Simulation summary

rev-vdW-DF2 run on bare rutile SnO2(110), ordered monolayer of the phosphonic acid C6H6F9O3P (R-PO(OH)2 → RPO3H* + H*, R = 1H,1H,2H,2H-perfluorohexyl, H* on a surface anion), 1.86 molecules per nm², 2 per cell (remark: this kind of calculation missed its lab check; sensitive to the slab's thickness; such changes were mostly too negative; protons moved, so the layer isn't quite the equation's product) finished: Φ_coated − Φ_uncoated (step in E_vac at zero band bending) = -0.06 eV
optB88-vdW on rev-vdW-DF2 geometries run on bare ZnO(10-10) in the wurtzite structure, ordered monolayer of the thiol C11H25NS (R-SH → RS* + H*, R = 11-aminoundecyl, H* on a surface anion), molecular coverage 2.98 nm⁻², 1 per periodic cell (remark: this kind of calculation missed its lab check; such changes were mostly too negative) finished: Φ_coated − Φ_uncoated (step in E_vac at zero band bending) = -0.90 eV
optB88-vdW on rev-vdW-DF2 geometries run on pristine (110) face of NiAl, ordered monolayer of the phosphonic acid C10H6F17O3P (R-PO(OH)2 → RPO3* + H2, R = 1H,1H,2H,2H-perfluorodecyl), molecular coverage 2.89 nm⁻², 1 per periodic cell (remark: this kind of calculation missed its lab check; such changes were mostly too negative; noisy by about 0.05 eV) finished: work function shift relative to the uncoated surface = 0.15 eV
r²SCAN+rVV10 on rev-vdW-DF2 geometries run on pristine (100) face of MgO, ordered monolayer of the thiol C12H26S (R-SH → RS* + H*, R = dodecyl, H* on a surface anion), molecular coverage 3.79 nm⁻², 1 per periodic cell (remark: this kind of calculation missed its lab check; such changes were mostly too negative; protons moved, so the layer isn't quite the equation's product) finished: Φ_coated − Φ_uncoated (step in E_vac at zero band bending) = -1.07 eV
BEEF-vdW on rev-vdW-DF2 geometries run on Ta(110) (clean surface), ordered monolayer of the alkyne C8H6 (R-C≡CH → RCC* + ½ H2, R = phenyl), molecular coverage 3.72 nm⁻², 2 per periodic cell (remark: this kind of calculation missed its lab check; such changes were mostly too negative) finished: work function shift relative to the uncoated surface = -0.73 eV
optB88-vdW on rev-vdW-DF2 geometries run on bare Ag(111), ordered monolayer of the alkyne C12H5F17 (R-C≡CH → RCC* + ½ H2, R = 1H,1H,2H,2H-perfluorodecyl), 2.78 molecules per nm², 1 per cell (remark: this kind of calculation missed its lab check; such changes were mostly too negative; noisy by about 0.05 eV) finished: work function shift relative to the uncoated surface = 0.31 eV
rev-vdW-DF2 run on bare Rh(111), ordered monolayer of the sulfonic acid C6H6O3S (R-SO3H → RSO3* + ½ H2, R = phenyl), 4.02 molecules per nm², 2 per cell (remark: this kind of calculation missed its lab check; such changes were mostly too negative) finished: work function shift relative to the uncoated surface = -2.66 eV
rev-vdW-DF2 run on pristine (101) face of TiO2 in the anatase structure, ordered monolayer of the thiol C7H8S (R-SH → RS* + H*, R = benzyl, H* on a surface anion), molecular coverage 5.17 nm⁻², 2 per periodic cell (remark: this kind of calculation missed its lab check; such changes were mostly too negative; protons moved, so the layer isn't quite the equation's product) finished: Φ_coated − Φ_uncoated (step in E_vac at zero band bending) = -1.22 eV
optB88-vdW on rev-vdW-DF2 geometries run on bare α-Al2O3(0001), ordered monolayer of the phosphonic acid C7H9O3P (R-PO(OH)2 → RPO3H* + H*, R = benzyl, H* on a surface anion), 5.11 molecules per nm², 2 per cell (remark: this kind of calculation missed its lab check; such changes were mostly too negative; protons moved, so the layer isn't quite the equation's product; the molecules pull a cation off the surface, and may etch it) finished: Φ_coated − Φ_uncoated (step in E_vac at zero band bending) = -0.79 eV
BEEF-vdW on rev-vdW-DF2 geometries run on 4H-SiC(0001) surface with 1 ML OH (one per outermost Si atom), ordered monolayer of the aminosilane C16H37NSi (O-H* + R-SiMe2(NMe2) → O-SiMe2R* + HNMe2, R = dodecyl), molecular coverage 2.04 nm⁻², 1 per periodic cell (remark: this kind of calculation missed its lab check; on the hexagonally stacked one of this polytype's two terraces; such changes were mostly too negative; the uncoated slab has two close forms, which differ in work function) finished: Φ_coated − Φ_uncoated (step in E_vac at zero band bending) = 0.07 eV
BEEF-vdW on rev-vdW-DF2 geometries run on Al(111) (clean surface), ordered monolayer of the phosphonic acid C4H11O3P (R-PO(OH)2 → RPO3H* + ½ H2, R = butyl), molecular coverage 4.84 nm⁻², 1 per periodic cell (remark: this kind of calculation missed its lab check; such changes were mostly too negative; a thicker slab binds a little more weakly) finished: work function shift relative to the uncoated surface = -2.07 eV
rev-vdW-DF2 run on bare (010) facet of the β polymorph of Ga2O3, ordered monolayer of the alcohol C18H38O (R-OH → RO* + H*, R = octadecyl, H* on a surface anion), molecular coverage 4.37 nm⁻², 3 per periodic cell (remark: this kind of calculation missed its lab check; such changes were mostly too negative) finished: Φ_coated − Φ_uncoated (step in E_vac at zero band bending) = -1.81 eV
rev-vdW-DF2 run on Ni(111) (clean surface), ordered monolayer of the phosphonic acid C6H7O3P (R-PO(OH)2 → RPO3H* + ½ H2, R = phenyl), molecular coverage 3.85 nm⁻², 2 per periodic cell (remark: this kind of calculation missed its lab check; such changes were mostly too negative) finished: work function shift relative to the uncoated surface = -1.86 eV
r²SCAN+rVV10 on rev-vdW-DF2 geometries run on H/Si(111) (1 ML, on-top sites), ordered monolayer of the alkene C8H7F9 (Si-H* + R-CH=CH2 → Si-CH2CH2R*, R = 1H,1H,2H,2H-perfluorohexyl), molecular coverage 2.23 nm⁻², 2 per periodic cell (remark: this kind of calculation missed its lab check; such changes were mostly too negative) finished: Φ_coated − Φ_uncoated (step in E_vac at zero band bending) = -0.15 eV
rev-vdW-DF2 run on Ir(111) (clean surface), ordered monolayer of the phosphonic acid C10H6F17O3P (R-PO(OH)2 → RPO3H* + ½ H2, R = 1H,1H,2H,2H-perfluorodecyl), molecular coverage 2.24 nm⁻², 1 per periodic cell (remark: this kind of calculation missed its lab check; such changes were mostly too negative) finished: work function shift relative to the uncoated surface = -0.91 eV
optB88-vdW on rev-vdW-DF2 geometries run on pristine (110) face of RuAl, ordered monolayer of the sulfonic acid C12H26O3S (R-SO3H → RSO3* + ½ H2, R = dodecyl), molecular coverage 3.99 nm⁻², 1 per periodic cell (remark: this kind of calculation missed its lab check; r2SCAN+rVV10's magnetism here may be an artefact; such changes were mostly too negative; noisy by about 0.05 eV) finished: work function shift relative to the uncoated surface = -2.47 eV
BEEF-vdW on rev-vdW-DF2 geometries run on hydroxylated monoclinic HfO2(-111), with 2.3 terminal OH and 2.3 bridging OH per nm², ordered monolayer of the aminosilane C22H49NSi (O-H* + R-SiMe2(NMe2) → O-SiMe2R* + HNMe2, R = octadecyl), 2.29 molecules per nm², 1 per cell (remark: this kind of calculation missed its lab check; such changes were mostly too negative) finished: Φ_coated − Φ_uncoated (step in E_vac at zero band bending) = -0.35 eV
rev-vdW-DF2 run on bare WC(0001), ending in W, ordered monolayer of the carboxylic acid C11H5F17O2 (R-COOH → RCOO* + ½ H2, R = 1H,1H,2H,2H-perfluorodecyl), molecular coverage 3.42 nm⁻², 1 per periodic cell (remark: this kind of calculation missed its lab check; such changes were mostly too negative; a carboxylate has bent over, and binds through its carbon too) finished: work function shift relative to the uncoated surface = 0.36 eV
rev-vdW-DF2 run on pristine (110) face of RuO2, ordered monolayer of C6H6O (R-OH → RO* + H*, R = phenyl, H* on a surface anion), molecular coverage 2.55 nm⁻², 1 per periodic cell (remark: this kind of calculation missed its lab check; r2SCAN+rVV10's magnetism here may be an artefact; such changes were mostly too negative; without spin, though the layer may be magnetic) finished: work function shift relative to the uncoated surface = -0.79 eV
rev-vdW-DF2 run on pristine (100) face of ZrN, ordered monolayer of the thiol C18H38S (R-SH → RS* + ½ H2, R = octadecyl), molecular coverage 3.18 nm⁻², 1 per periodic cell (remark: this kind of calculation missed its lab check; such changes were mostly too negative) finished: work function shift relative to the uncoated surface = 0.83 eV
r²SCAN+rVV10 on rev-vdW-DF2 geometries run on (2×1) phase of H on Ge(100) with all dimers doubly occupied (one H per dimer atom), ordered monolayer of the alkene C8H7F9 (Ge-H* + R-CH=CH2 → Ge-CH2CH2R*, R = 1H,1H,2H,2H-perfluorohexyl), molecular coverage 3.13 nm⁻², 2 per periodic cell (remark: this kind of calculation missed its lab check; such changes were mostly too negative) finished: Φ_coated − Φ_uncoated (step in E_vac at zero band bending) = 0.09 eV